Computed values

Crystal	Case	Theory	Remark	Result
near-interfacial V_Si center in a Si3N4-on-Si(001) stack	3.8 Å from interface 2 into the Si, bonded to 4 Si atoms	TASK	one site in one model; includes a wider rearrangement of the stack; the same calculation in HSE06 missed its lab check	spacing of the (q/q−1) and (q+1/q) charge transition levels, U_eff = ε(q/q−1) − ε(q+1/q), at q = -1 0.68 eV
O interstitial in low-density amorphous InGaZnO4 (4.75 g/cm³)	at a site where it rests at charge 0 as a peroxide ion, with O bonded to Ga at 1.94 Å, Zn at 2.21 Å, and O bonded to Ga at 2.05 Å, In at 2.21 Å	DD-PBE0	a learned potential made the glass; not checked against measurements, and a related check on crystals missed; a single hole may be bound too weakly; one site in one model; includes a lasting rearrangement of the glass	effective U of the defect -0.06 eV
N dopant at the O site of amorphous In-Zn-O with cation ratio In:Zn = 2:1	O site originally coordinated by three In at 2.11, 2.14 and 2.16 Å and one Zn at 2.39 Å	DD-PBE0	a learned potential made the glass; not checked against measurements, and a related check on crystals missed; a single hole may be bound too weakly; one site in one model	effective U of the defect 0.33 eV
N dopant at the O site of amorphous In-Ga-O with cation ratio In:Ga = 2:1	at an O position whose bonds measured 1.87 and 1.92 Å to Ga and 2.24 Å to In before the defect was introduced	HISS	a learned potential made the glass; not checked against measurements, and a related check on crystals missed; a single hole may be bound too weakly; one site in one model; may include the glass's own relaxation	effective U of the defect -1.04 eV
Ge vacancy (V_Ge) near the interface of a coherent Si0.5Ge0.5 film on Si(001)	2.1 Å from interface 1 on the Si0.5Ge0.5 side, at a site with 2 Ge and 2 Si nearest neighbours	r²SCAN	one site in one model; the same calculation in HSE06 missed its lab check	spacing of the (q/q−1) and (q+1/q) charge transition levels, U_eff = ε(q/q−1) − ε(q+1/q), at q = -1 0.14 eV
N_O in amorphous In-Ga-Zn-O (In:Ga:Zn = 3:1:2)	O site with Ga–O = 1.95 Å and In–O = 2.08, 2.19, 2.27 Å before defect formation	HISS	a learned potential made the glass; not checked against measurements, and a related check on crystals missed; a single hole may be bound too weakly; one site in one model	effective U of the defect -0.75 eV
oxygen vacancy near the Al2O3/Al0.25Ga0.75N(0001) interface	Al2O3/Al0.25Ga0.75N interface #2 (N-polar, (000-1)), 1.1 Å on the amorphous Al2O3 side, bonded to 3 Al	HISS	one site in one model; a nearby site is lower; a lower state of another sort isn't counted; the defect moves or rebonds away from this site; a lower structure may be missing; the same calculation in HSE06 missed its lab check	spacing of the (q/q−1) and (q+1/q) charge transition levels, U_eff = ε(q/q−1) − ε(q+1/q), at q = +1 -0.36 eV
extra H atom at an interstitial site near the amorphous Al2O3/amorphous SiO2 interface	2.1 Å deep in the amorphous Al2O3 measured from interface #1, number of bonds: 1 to O for charge +1 e, 2 to Al for charge -1 e	r²SCAN	one site in one model; its depth differs with its charge; the same calculation in HSE06 missed its lab check	spacing of the (q/q−1) and (q+1/q) charge transition levels, U_eff = ε(q/q−1) − ε(q+1/q), at q = 0 -2.66 eV
an O vacancy near the interface of SiO2 on Si(110)	4.7 Å into the amorphous SiO2 from interface 2, at a site bonded to 2 Si	HSE06	one site in one model; this method missed its lab check	spacing of the (q/q−1) and (q+1/q) charge transition levels, U_eff = ε(q/q−1) − ε(q+1/q), at q = +1 -3.09 eV
a-In2O3 with interstitial O	peroxo species when q = 0, r(O–In) = 2.21, 2.45, 2.57 Å and, for the partner atom, r(O′–In) = 2.18, 2.23 Å	HSE06 (relaxed in HSE06)	a learned potential made the glass; not checked against measurements, and a related check on crystals missed; one site in one model; a lower form of another sort isn't counted; the glass itself moved as HSE06 relaxed it	effective U of the defect -1.23 eV
O dangling bond (backed by two Hf) near the interface of amorphous HfO2 on monolayer WS2	distance from interface 1 into the amorphous HfO2: 1.2 Å	HSE06+D3(BJ)	one site in one model; this method missed its lab check	spacing of the (q/q−1) and (q+1/q) charge transition levels, U_eff = ε(q/q−1) − ε(q+1/q), at q = 0 -0.46 eV
N_O in amorphous In-Ga-Zn-O (In:Ga:Zn = 4:2:3)	O site, original bond lengths 1.80 Å (Ga), 1.89 Å (Zn), 2.14 Å (In)	HSE06	a learned potential made the glass; not checked against measurements, and a related check on crystals missed; a single hole may be bound too weakly; one site in one model	effective U of the defect -0.34 eV